Simulation summary

Crystal; Symmetry; Functional; Average DOS within approximately ±0.2 eV of the Fermi level [states/eV per atom]
ZnSbTe; Pmn21, #31; N12; 0.372